Computed values

- Mo₂SnC (P6̄m2): r2SCAN meta-GGA density of states within about 0.2 eV of the Fermi energy 0.722 states/eV per atom, average electron speed at the Fermi level 4.520 10⁵ m/s, intraband plasma frequency ωp (isotropic average) 5.548 eV, ab-plane unscreened plasma frequency 6.115 eV, ħω_p,c 4.187 eV, directionally averaged resistivity–mean free path product 8.306 10⁻¹⁶ Ω m²
- TaTiWMo (F4̄3m): DFT (PBEsol) single-crystal elastic constant C44 53.73 GPa, intraband plasma frequency ωp (isotropic average) 8.084 eV, directionally averaged resistivity–mean free path product 4.787 10⁻¹⁶ Ω m², ν (Hill average) 0.378, polycrystalline longitudinal sound velocity 4.780 km/s, speed of sound (shear waves, polycrystal) 2.118 km/s